Simulation summary

Nb5B6 [Cmmm], +0.5% biaxial strain in the (001) plane | MACE-MPA-0 (machine-learned potential) | energy relative to the unstrained cell 1.035 meV/atom | mean in-plane stress, positive in tension 3.017 GPa
rock-salt NiO, +1.6% biaxial strain in the (001) plane | DFT (PBEsol) (remark: not the ground state; doubtful) | energy relative to the unstrained cell 3.096 meV/atom | mean in-plane stress, positive in tension 3.687 GPa
bcc Ta, -0.5% biaxial strain in the (111) plane | PET-MAD-S 1.6 (machine-learned potential) | energy relative to the unstrained cell 0.546 meV/atom | mean in-plane stress, positive in tension -0.976 GPa
monoclinic V$_7$Mo$_2$ [C2/m], +2.25% biaxial strain in the (100) plane, other dimensions held | PET-MAD-S 1.6 (machine-learned potential) | energy relative to the unstrained cell 16.22 meV/atom | mean in-plane stress, positive in tension 8.343 GPa
monoclinic HfWO$_5$ [Pm], +2% biaxial strain in the (001) plane, other dimensions held | PET-OMat-S (machine-learned potential) | energy relative to the unstrained cell 14.47 meV/atom | mean in-plane stress, positive in tension 8.308 GPa
rhombohedral Ga$_7$P$_5$Sb$_2$ [R3m], -0.75% biaxial strain in the (10-10) plane | SevenNet-l3i5 (machine-learned potential) | energy relative to the unstrained cell 0.954 meV/atom | mean in-plane stress, positive in tension -0.883 GPa
hexagonal ZrO, +0.5% biaxial strain in the (0001) plane | PET-MAD-S 1.6 (machine-learned potential) | energy relative to the unstrained cell 0.717 meV/atom | mean in-plane stress, positive in tension 1.774 GPa
MgRhCo2C [P4/mmm], +1.5% biaxial strain in the (001) plane | SevenNet-0 (machine-learned potential) | energy relative to the unstrained cell 5.000 meV/atom | mean in-plane stress, positive in tension 4.392 GPa